| Compound | Space group | Case | Method | ⁷³Ge quadrupolar coupling constant [MHz] | ∫(ρ↑ − ρ↓) dV over the atom's Voronoi cell [electrons] |
|---|---|---|---|---|---|
| rutile GeO2 | P4_2/mnm, #136 | N replacing O, charge 0, spin 1/2, about C2v symmetry, nucleus: Ge with 5 O at 1.88 to 1.89 Å and 1 N at 1.93 Å, 1.93 Å from the atom with the most spin | DD-PBE0 on HSE06 geometries | -15.2 | -0.007 |